Computed values

Crystal, Symmetry, Functional, Phonon energy at which the cumulative resistivity at 77 K reaches 50% of its total [meV]
Sc2MgRh4Ga, "P4/mmm, #123", DFT (r2SCAN), 16